Computed values

[r²SCAN+rVV10] α-cristobalite SiO2(101) with a single-silanol density of 4.9 nm⁻², loss peak (mostly the O-H stretch of OH bonded to Hf and Si) in the infrared difference spectrum (after less before, reacting groups only, field normal to the surface, 20 cm-1 line width) of the step Hf-O-H* + Ti(OMe)4 → Hf-O-Ti(OMe)3* + MeOH (earlier: HfCl4 binds at O-H and loses Cl as HCl, then H2O replaces the grafted group's Cl with OH, releasing HCl (three times)), 1.6 nm² supercell (remark: such values missed their lab check in r2SCAN+rVV10; the product may have lower forms): harmonic wavenumber = 3693 cm-1
[r²SCAN+rVV10 on r²SCAN geometries] additional nickel atom in the amorphous SrTiO3 matrix, defect charge +2, ensemble average over cells (remark: not checked against measurements; a learned potential made the glass): barrier to migrate 10 Å from its lowest site = 2.13 eV
[transition-state theory with Eckart tunneling on ωB97M-V//ωB97X-D3(BJ)] the gas-phase protolysis Ta(CH3)2Cl3 + HCl → Ta(CH3)Cl4 + CH4 (remark: this method missed its lab check on rates): log10 of the reaction probability per collision (100 °C, high-pressure limit) = -9.4, log10 of the reaction probability per collision (200 °C, high-pressure limit) = -8.3, log10 of the reaction probability per collision (300 °C, high-pressure limit) = -7.6, log10 of the reaction probability per collision (400 °C, high-pressure limit) = -7.1
[r²SCAN+rVV10] clean GaAs(110) surface, Co atom (bonded to 7 C, and to Ga of the surface) of intact adsorbed CoCp(CO)2, at a coverage of 0.74/nm²: shortest bond length Co-C = 1.73 Å, longest bond length Co-C = 2.10 Å, bond length Co-Ga (to the surface) = 2.84 Å, height above the adsorbate-free surface's top heavy atom = 2.5 Å
[DFT-HSE06] cubic Y2O3 in Ia-3, Mn on Y's site, on the Y site with 6 O neighbours at a mean 2.28 Å, net spin 4 μB at charge +2 and 3 μB at charge +1 (remark: the same atoms are lower as another defect; such values missed their lab check): effective phonon energy (charge +2, along the +2/+1 configuration coordinate) = 31 meV, relaxation energy (charge +1, from the geometry of charge +2) = 1.48 eV, Huang Rhys factor (charge +1, from the geometry of charge +2) = 38, effective phonon energy (charge +1, along the +2/+1 configuration coordinate) = 35 meV, emission width at 0 K (electron capture at charge +2) = 0.62 eV
[optB88-vdW//rev-vdW-DF2] reaction WOF4(g) + CH3OH(g) → W(s) + CO2(g) + 4 HF(g) (remark: this method missed its lab check, putting depositions too far uphill): electronic reaction energy = 3.23 eV, reaction free energy with each gas at 1 bar (200 °C) = 1.27 eV, reaction free energy with each gas at 1 bar (300 °C) = 0.89 eV, reaction free energy with each gas at 1 bar (400 °C) = 0.50 eV
[G0W0@ωB97X-D3(BJ)//ωB97X-D3(BJ)] gaseous TiEtCl3, name: trichloro(ethyl)titanium (remark: not checked against measurements): binding energy of occupied level 7 (counted from the highest, with levels of like energy grouped) = 13.2 eV, binding energy of occupied level 8 (counted from the highest, with levels of like energy grouped) = 13.5 eV, binding energy of occupied level 9 (counted from the highest, with levels of like energy grouped) = 13.9 eV, binding energy of occupied level 10 (counted from the highest, with levels of like energy grouped) = 15.2 eV, binding energy of occupied level 11 (counted from the highest, with levels of like energy grouped) = 16.0 eV, binding energy of occupied level 12 (counted from the highest, with levels of like energy grouped) = 20.7 eV
[RPBE on rescaled PBEsol geometries] Ir in Fm-3m, ledge along [001] on the (110)-oriented surface, obtained from the unreconstructed stepped (430) surface with single-layer steps and 9.5 Å terraces (remark: rough, as it depends on the slab's thickness; such dipoles came out smaller than the few measured ones): step dipole moment per period (positive if it lowers the work function) = 0.011 D
[DFT-r2SCAN] Ga-site-doped GaAs (F-43m) with 3.4×10²⁰ B atoms per cm³ (1.56% of that sublattice), periodic charge-neutral doping, pristine r2SCAN lattice constants, SOC not included (remark: not checked against measurements): dopant scattering potential for electrons (rms matrix element times cell volume, between states 0.96 Å⁻¹ apart and 0.43 eV from the band edge) = 100 eV Å³
[optB86b-vdW] single-layer PtSe2 stacked on polar single-layer In2Te3 with the α-In2Se3 structure, (2×2)/(√3×√3)R30° supercell, polar layer strained to match, polarization pointing toward PtSe2 on its tetrahedral side (remark: not checked against measurements): conduction band offset (PtSe2's edge minus the polar layer's) = -0.356 eV, conduction band edge of PtSe2 relative to the vacuum below the polar layer = -5.158 eV
[r²SCAN+rVV10] vanadium on Mo's site beside O on Te's site in free-standing monolayer 2H-MoTe2 (remark: not checked against measurements): formation energy when neutral (from bcc V, O2 gas, bcc Mo and solid Te) = -2.07 eV
[HSE06 on r²SCAN geometries] one extra Ni atom in a BPSG network with three B and two P to every 14 Si, EF = (E_VBM + E_CBM)/2 (remark: not checked against measurements; the glass is a bond-switching model): most stable charge state = 1 e